[r²SCAN] Ag5Sn2 [C2/c]: magnetization M = 0.00 Bohr magnetons per atom
[r²SCAN+U] Ba7O48SbW16 [P1, #1]: magnetization M = 0.24 Bohr magnetons per atom
[r²SCAN] NaO7P2RbZn [P2_1/c, #14]: magnetization M = 0.00 Bohr magnetons per atom
[r²SCAN] CoHo6Sb2 [P-62m, #189] (remark: 4f moments left out): magnetization M = 0.36 Bohr magnetons per atom